Calculated properties

* C16H22STi (P-1): r2SCAN+rVV10 V$_{zz}$(Ti) 5.11 ×10²¹ V/m², Ti-site field-gradient asymmetry parameter 0.72, size of the Ti NMR quadrupolar coupling C$_Q$ 30.5 MHz, maximum titanium nuclear quadrupole resonance (NQR) frequency 6.18 MHz, V$_{zz}$(S) 17.3 ×10²¹ V/m², S-site field-gradient asymmetry parameter 0.29
* PbPtBr6 (C2/c): r2SCAN+rVV10 V$_{zz}$(Pb) 11.8 ×10²¹ V/m², Pb-site field-gradient asymmetry parameter 0.08
* trigonal Ca1 F6 Ga1 In1 (P312, No. 149): r2SCAN V$_{zz}$(F) 8.28 ×10²¹ V/m², F-site field-gradient asymmetry parameter 0.26
* monoclinic Gd1 H1 S2 (P2$_1$/m, No. 11): r2SCAN V$_{zz}$(Gd) -2.71 ×10²¹ V/m², Gd-site field-gradient asymmetry parameter 0.12, size of the Gd NMR quadrupolar coupling C$_Q$ 83.3 MHz, maximum gadolinium nuclear quadrupole resonance (NQR) frequency 41.7 MHz, V$_{zz}$(H) 2.20 ×10²¹ V/m², H-site field-gradient asymmetry parameter 0.01
* trigonal Bi1 O6 Ta1 Zr1 (P$\bar{3}$1c, No. 163): r2SCAN V$_{zz}$(O) 3.53 ×10²¹ V/m², O-site field-gradient asymmetry parameter 0.17, size of the O NMR quadrupolar coupling C$_Q$ 2.18 MHz, maximum oxygen nuclear quadrupole resonance (NQR) frequency 0.651 MHz
* monoclinic Cu3 In1 Se4 Ti1 (P2$_1$/m, No. 11): r2SCAN V$_{zz}$(In) -4.55 ×10²¹ V/m², In-site field-gradient asymmetry parameter 0.38, size of the In NMR quadrupolar coupling C$_Q$ 84.9 MHz, maximum indium nuclear quadrupole resonance (NQR) frequency 14.0 MHz, V$_{zz}$(Ti) -1.11 ×10²¹ V/m², Ti-site field-gradient asymmetry parameter 0.06
* tetragonal Ni7 P2 Zn1 (I4/mmm, No. 139): r2SCAN V$_{zz}$(Zn) -0.68 ×10²¹ V/m², Zn-site field-gradient asymmetry parameter 0.00, size of the Zn NMR quadrupolar coupling C$_Q$ 1.99 MHz, maximum zinc nuclear quadrupole resonance (NQR) frequency 0.597 MHz, V$_{zz}$(P) 0.69 ×10²¹ V/m², P-site field-gradient asymmetry parameter 0.00
* hexagonal Cd1 Rb1 Sb1 (P6$_3$/mmc, No. 194): r2SCAN+rVV10 V$_{zz}$(Rb) -1.30 ×10²¹ V/m², Rb-site field-gradient asymmetry parameter 0.00, size of the Rb NMR quadrupolar coupling C$_Q$ 4.20 MHz, maximum rubidium nuclear quadrupole resonance (NQR) frequency 2.10 MHz, V$_{zz}$(Cd) 21.1 ×10²¹ V/m², Cd-site field-gradient asymmetry parameter 0.00